Calculated properties

| crystal | system | method | remark | energy relative to the preferred form with site symmetry 1 [eV] | mean nearest-neighbor distance of Ta [Å] | shortest nearest-neighbor distance of Ta [Å] | longest nearest-neighbor distance of Ta [Å] | displacement of Ta from the lattice site [Å] | magnetic moment per dopant [μB] |
|---|---|---|---|---|---|---|---|---|---|
| Ta-doped ZnO (P63mc, 6.25% of Zn sites substituted, 2.6×10²¹ cm⁻³) | periodic array of neutral dopants, at the undoped r2SCAN lattice, second-lowest competing form, site symmetry m | DFT (r2SCAN) | not checked against measurements | 0.68 | 1.974 | 1.922 | 2.031 | 0.39 | 1.24 |